YNaP2O7 in P21, no. 4 / r2SCAN (remark: signs depend on the cell's orientation) / ions' part of the Pockels coefficient (r22) 1.04 pm/V / ions' part of the Pockels coefficient (r32) -1.12 pm/V / ions' part of the Pockels coefficient (r12) -0.65 pm/V / ions' part of the Pockels coefficient (r61) -0.53 pm/V / ions' part of the Pockels coefficient (r43) -0.49 pm/V / ions' part of the Pockels coefficient (r41) -0.04 pm/V